formula & symmetry & functional & bulk modulus [GPa] \\
\hline
Fe2CoPtN & P4/mmm & r2SCAN meta-GGA & 214 \\